Task: estimate the HSE06, on r2SCAN+rVV10's cells result for monoclinic GaErCs2Br6 (P21/c) (remark: 4f levels left out).
Answer: dE_g/d(ln V) (HSE06) 4.47 eV and rate of change of the HSE06 band gap with pressure -226.9 meV per GPa